Computed values

| Compound | Space group | Functional | Enthalpy of formation [eV/atom] | observed |
|---|---|---|---|---|
| σ-Ta₂Al | P4₂/mnm | HSE06 hybrid DFT | -0.3 | formation enthalpy -34.2 kJ/mol (298 K, Knudsen effusion mass spectrometry) |